DFT results

BaAuAl intermetallic (P4/nmm, no. 129)
functional: DFT-r2SCAN
electrons per atom (filled shells, Ba 5p): 6.0
band centre from the Fermi level (filled shells, Ba 5p): -14.08 eV
electrons per atom (filled shells, Au 5d): 9.6
band centre from the Fermi level (filled shells, Au 5d): -5.11 eV
electrons per atom (filled shells, Al 3p): 2.5
band centre from the Fermi level (filled shells, Al 3p): -3.06 eV

strontium calcium phosphide (Sr2CaP2) (Ibam, no. 72)
functional: r2SCAN+rVV10
electrons per atom (filled shells, P 3p): 4.9
band centre from the valence band top (filled shells, P 3p): -1.17 eV

ScP2Se6 (R3, no. 146)
functional: r2SCAN+rVV10
electrons per atom (filled shells, Sc 3d): 1.6
electrons per atom (filled shells, P 3p): 3.0
electrons per atom (filled shells, Se 4p): 4.4
band centre from the Fermi level (filled shells, Se 4p): -2.02 eV

C12H23PSe (P-1, no. 2)
functional: r2SCAN+rVV10
electrons per atom (filled shells, C 2p): 3.3
electrons per atom (filled shells, H 1s): 0.7
band centre from the valence band top (filled shells, H 1s): -5.19 eV
electrons per atom (filled shells, P 3p): 2.7
electrons per atom (filled shells, Se 4p): 4.7
band centre from the valence band top (filled shells, Se 4p): -0.71 eV

KBa4As3O (I4/mcm, no. 140)
functional: r2SCAN+rVV10
electrons per atom (filled shells, K 3p): 6.0
band centre from the valence band top (filled shells, K 3p): -14.68 eV
electrons per atom (filled shells, Ba 5p): 5.9
band centre from the valence band top (filled shells, Ba 5p): -12.96 eV
electrons per atom (filled shells, As 4s): 1.8
band centre from the valence band top (filled shells, As 4s): -9.22 eV

Na2AcNpO6 (P21/c)
functional: DFT-r2SCAN
electrons per atom (filled shells, Np 5f): 3.5
band centre from the valence band top (filled shells, Np 5f): -1.88 eV
electrons per atom (filled shells, O 2p): 4.6
band centre from the valence band top (filled shells, O 2p): -1.78 eV

YScPdAu intermetallic (F-43m, no. 216)
functional: DFT-r2SCAN
electrons per atom (filled shells, Y 4d): 2.2
band centre from the Fermi level (filled shells, Y 4d): -2.66 eV
electrons per atom (filled shells, Sc 3d): 1.7
band centre from the Fermi level (filled shells, Sc 3d): -2.18 eV
electrons per atom (filled shells, Pd 4d): 9.3
band centre from the Fermi level (filled shells, Pd 4d): -3.29 eV

Y3Ni3Al8 (C2/m)
functional: DFT-r2SCAN
electrons per atom (filled shells, Y 4d): 2.3
band centre from the Fermi level (filled shells, Y 4d): -2.48 eV
electrons per atom (filled shells, Ni 3d): 8.9
band centre from the Fermi level (filled shells, Ni 3d): -2.06 eV
electrons per atom (filled shells, Al 3p): 2.2
band centre from the Fermi level (filled shells, Al 3p): -3.21 eV